Compound; Case; Theory; Remark; Free-surface segregation energy from a substitutional site in bulk Ir (negative if bound) (solute on the Ta fracture surface) [eV]
Mo at the coincidence interface of Ir(111) with bcc Ta(110); one solute atom per 0.77 nm², matched at 6:5 surface cells, rotated by 19.5°, Ta strained by 0.8% and -1.3%; r2SCAN; "not checked against measurements; an idealized interface, with no sites tried inside the Ta; the conductor would break within itself first"; 2.43